DFT results

Ta₄Mo (#166) was studied in HSE06, where its incompressibility equals 216 GPa.
Within PBEsol, IrIn₆ (#123) is found to have an incompressibility of 64 GPa.
Within HSE06, LiFeI4 (I-4) is found to have an incompressibility of 4 GPa.
ZrTiSb₂ (#166) was studied in PET-OMat-S (machine-learned potential), where its incompressibility equals 89 GPa.
Within PBEsol, Sn₂HfSiO₈ (#35) is found to have an incompressibility of 219 GPa.
Within PET-OMat-S (machine-learned potential), CuZn2Al (I-4m2) is found to have an incompressibility of 92 GPa.
Within PBEsol, CdSiTeO6 (P312) is found to have an incompressibility of 141 GPa.
Nb₂VAl₃ (#12) was studied in PET-OMat-S (machine-learned potential), where its incompressibility equals 145 GPa.
In₅AlP₆ (#156) was studied in PBEsol, where its incompressibility equals 70 GPa.
Within r²SCAN, RbPSe₃ (#71) is found to have an incompressibility of 11 GPa.
Within PBEsol, MgAg₂Se₄ (#88) is found to have an incompressibility of 55 GPa.
Hf₂RuRh (#123) was studied in PBEsol, where its incompressibility equals 203 GPa.
Within SevenNet-l3i5 (machine-learned potential), Ni₃B (trinickel boride) (#167) is found to have an incompressibility of 192 GPa.
Ag3ScIn2Te6 (C2) was studied in PBEsol, where its incompressibility equals 45 GPa.
LiTiRhPb (#216) was studied in PET-OMAD-S+D3(BJ) (machine-learned potential), where its incompressibility equals 141 GPa.
Within PBEsol, Ti₃C₂N (#164) is found to have an incompressibility of 279 GPa.
Within PBEsol, Ca₂Pd₃Au (#166) is found to have an incompressibility of 108 GPa.
Within rVV10, InGa₃Te₃S (#156) is found to have an incompressibility of 27 GPa.
ZrSiP₂ (#6) was studied in PBEsol, where its incompressibility equals 127 GPa.
InAlSe₂ (#15) was studied in PBEsol, where its incompressibility equals 22 GPa.
BaTe₃ (barium tritelluride) (#63) was studied in LDA, where its incompressibility equals 19 GPa.
Within vdW-DF2, La₂RuAgC (#123) is found to have an incompressibility of 80 GPa.
Within MACE-MPA-0 (machine-learned potential), In₅AlAs₂Sb₄ (#156) is found to have an incompressibility of 43 GPa.
ScIrFeGa (#216) was studied in BEEF-vdW, where its incompressibility equals 157 GPa.